Q: What does HSE06 hybrid DFT give for a substitutional silicon impurity at the hafnium site in ferroelectric orthorhombic hafnium oxide (charge -1, spin 1/2, about C1 symmetry, nucleus: O with 3 Hf at 2.06 to 2.12 Å, 2.79 Å from the atom with the most spin) (remark: the electron may be partly the host's own)?
A: The principal ¹⁷O hyperfine value (smallest in size) is -20.6 MHz, the principal ¹⁷O hyperfine value (middle in size) is -20.6 MHz, the principal ¹⁷O hyperfine value (largest in size) is -31.3 MHz and the core-polarization part of the isotropic ¹⁷O hyperfine coupling is 2.27 MHz.

Q: What does HSE06 hybrid DFT give for a defect pair of the oxygen vacancy and a substitutional carbon impurity at the aluminum site in alpha-alumina (R-3c) (charge 0, spin 1/2, about C1 symmetry, nucleus: O with 3 Al at 1.76 to 1.84 Å, 2.75 Å from the atom with the most spin) (remark: this charge is never the stable one)?
A: The principal ¹⁷O hyperfine value (smallest in size) is -6.58 MHz, the principal ¹⁷O hyperfine value (middle in size) is -6.90 MHz, the principal ¹⁷O hyperfine value (largest in size) is -16.3 MHz and the core-polarization part of the isotropic ¹⁷O hyperfine coupling is 2.19 MHz.

Q: What does HSE06 hybrid DFT give for interstitial Ir in α-quartz SiO2 (P3221) (charge +1, spin 1, about C2 symmetry, nucleus: O with 2 Si at 1.61 Å, 3.45 Å from the atom with the most spin, mean of 2 alike)?
A: The principal ¹⁷O hyperfine value (smallest in size) is -0.58 MHz, the principal ¹⁷O hyperfine value (middle in size) is -0.59 MHz, the principal ¹⁷O hyperfine value (largest in size) is -2.21 MHz and the core-polarization part of the isotropic ¹⁷O hyperfine coupling is 0.23 MHz.